Computed values

| formula | space group | system | expt. | method | remark | result |
|---|---|---|---|---|---|---|
| Co6GeSi | P4/mmm, tetragonal | iridium dissolved at low concentration | - | DFT-r2SCAN | - | ΔV_rel(Ir) 6.9 Å^3 |
| CuMgV2O7 | P2/c, monoclinic | - | - | DFT-HSE06 | - | calculated Eg (direct) 3.52 eV |
| CdSe | Fm-3m | - | CdSe (α, P63mc): formation enthalpy -143.1 kJ/mol (298.15 K, selected value from second and third law evaluations, vapour pressure and EMF) | DFT-r2SCAN | - | E_f -0.66 eV atom⁻¹ |
| Sc7In24AlS48 | R3, rhombohedral | - | - | r²SCANh | - | total magnetic moment per atom 0.00 μB/atom |
| Sc2IrO6 | P42/mnm, tetragonal | - | - | DFT-HSE06 | - | calculated Eg (direct) 1.58 eV |
| ZrMo2Al4 | I4/mmm, tetragonal | (101) slab | - | the study of adsorption in HSE06+D4 (starting from r²SCAN's structures) | - | ΔE_ads of H (HSE06-D4) -0.66 eV; ΔE_ads of S (HSE06-D4) -2.36 eV; difference in adsorption energies ΔE_ads(H) − ΔE_ads(S) from D4-corrected HSE06 1.70 eV |
| Cu2MgSnSe4 | I-42m | - | - | r²SCAN+rVV10 | - | shear modulus 22 GPa; tensile modulus 58 GPa |
| Pt17MoO36 | P-3m1, trigonal | - | - | optB86b-vdW | - | calculated density 10.37 g cm⁻³; energy relative to competing phases 97 meV atom⁻¹ |
| tetradymite-type Bi2Te2Se | - | - | band gap 0.3 eV | optB86b-vdW | - | calculated Eg 0.16 eV |
| D019 MoRh3 | P63/mmc, hexagonal | - | - | DFT-r2SCAN | - | E_f -0.26 eV atom⁻¹ |
| W3Al | Pm-3n | (211) surface | - | DFT-r2SCAN | - | workfunction 4.45 eV |
| Zr3Te2 | I4/mmm, tetragonal | - | - | rev-vdW-DF2 | - | cell volume per atom 25.1 Å³ per atom |
| Zn3Mo2O9 | P21/m, monoclinic | Ni_i center | - | r²SCAN, against HSE06's band edges | - | position of the defect's donor level below E_CBM 1.15 eV; acceptor transition level relative to the valence band maximum 4.02 eV; distance of the deepest charge transition level from the closer band edge 1.89 eV |
| La17Sc6SbO36 | P1 | (1-20) surface | - | DFT-PBEsol | may be polar | γ_surf 0.96 J m-2 |
| LaPdBi2 | P4/nmm | - | - | r²SCAN+rVV10 | - | E_f -0.82 eV atom⁻¹ |
| BaCr2O4 | P21/m, monoclinic | - | - | r²SCAN+rVV10 | - | total magnetic moment per atom 0.00 μB/atom |
| Rh2CuSb | I4/mmm | - | - | r²SCAN+rVV10 | - | cell volume per atom 14.5 Å³ per atom |
| fergusonite TbTaO4 | - | - | - | DFT-r2SCAN | - | shear modulus 78 GPa; tensile modulus 202 GPa |
| zinc-blende AgI | - | - | - | r²SCAN+rVV10 | - | hydrogenic donor ionization energy ED 72.8 meV; effective Bohr radius of a hydrogenic donor 15.7 Å; ε_static (point-charge screening) 6.4 |
| NaNd3GeS7 | P63, hexagonal | - | - | a calculation of effective masses (r²SCAN on HSE06's structure, without spin-orbit coupling) | - | splitting between the spin-up and spin-down conduction band minima 0.00 eV; energy of the next band above the CBM at the same k-point, relative to the CBM 0.55 eV; closest approach in energy of the top valence band to the next lower band around the VBM 0.00 eV; minimum eigenvalue of the hole effective-mass tensor 1.43 m_0; hole effective mass in the heaviest direction 1.71 m_0; energy separation between the VBM and the opposite-spin valence band edge 0.00 eV |
| SnGeO4 | P-421m, tetragonal | (100) slab | - | r²SCAN+rVV10 | - | γ_surf 1.50 J m-2 |
| L12 TiIr3 | Pm-3m | - | - | r²SCAN, from the Fermi surface | - | average Drude plasma frequency 5.88 eV |
| CaNi | R-3m | - | - | r²SCAN+rVV10 | - | interlayer slip barrier per unit area 1.30 meV/Å²; sliding energy barrier (higher value if there are two interlayer gaps) 1.30 meV/Å² |
| Ni2VTe3 | P63/mmc, hexagonal | - | - | DFT-r2SCAN | - | E_f -0.25 eV atom⁻¹ |
| Sc3ZrO | Cm | (111) surface | - | r²SCAN+rVV10 | - | γ_surf 1.68 J m-2 |
| Tl24Mg3BeCl32 | Pm-3m, cubic | - | - | HSEsol | - | calculated Eg 3.25 eV |
| beta-HgCrO4 | - | - | - | DFT-r2SCAN | - | cell volume per atom 15.0 Å³ per atom |
| Ag2TeO3 | P21/c | - | - | HSEsol | - | E_f -0.56 eV atom⁻¹ |
| SrMoN2 | P63/mmc, hexagonal | - | - | DFT-r2SCAN | - | total magnetic moment per atom 0.00 μB/atom |
| Sr2Pb3O8 | C2/m, monoclinic | - | - | DFT-HSE06 | - | cell volume per atom 16.2 Å³ per atom |
| Sr2Ag2Al | Fdd2 | (100) surface | - | DFT-r2SCAN | - | workfunction 2.86 eV |
| ErFe3Ge2 | P63/mmc, hexagonal | - | - | DFT-r2SCAN | - | cell volume per atom 15.6 Å³ per atom |